First-principles data

At the GGA-PBEsol level, HfZrO4 (I41/a) shows a structural energy difference relative to the P21 form of 34.60 meV per atom.

According to vdW-DF-C09, SiO2 (P6222) (remark: doubtful: it includes the strain energy of another functional's geometry) has a structural energy difference relative to the P21 form of -33.04 meV per atom.